Calculated properties

Compound, Case, Theory, Remark, "Electron-impact ionization rate coefficient (Maxwellian electrons, kT = 2 eV) [m³/s]", "Electron-impact ionization rate coefficient (Maxwellian electrons, kT = 3 eV) [m³/s]", "Electron-impact ionization rate coefficient (Maxwellian electrons, kT = 5 eV) [m³/s]", "Electron-impact ionization rate coefficient (Maxwellian electrons, kT = 10 eV) [m³/s]"
gaseous ZnCl(iPr-amd), "name: chloro(N,N'-diisopropylacetamidinato)zinc", binary-encounter-Bethe (BEB) theory on G0W0 levels//ωB97X-D3(BJ), not checked against measurements, 7.9e-16, 6.2e-15, 4.1e-14, 2.2e-13
gaseous pyridine, -, binary-encounter-Bethe (BEB) theory on G0W0 levels//ωB97X-D3(BJ), not checked against measurements, 3.5e-16, 2.8e-15, 1.8e-14, 9.1e-14
gaseous NbCl4(NEtMe), name: tetrachloro(ethylmethylamido)niobium, binary-encounter-Bethe (BEB) theory on Hartree-Fock orbitals with an ωB97M-V threshold, not checked against measurements, 3.9e-16, 3.8e-15, 2.9e-14, 1.6e-13
gaseous SiH3(NHtBu), name: (tert-butylamino)silane, binary-encounter-Bethe (BEB) theory on G0W0 levels//ωB97X-D3(BJ), not checked against measurements, 3.7e-16, 3.3e-15, 2.3e-14, 1.3e-13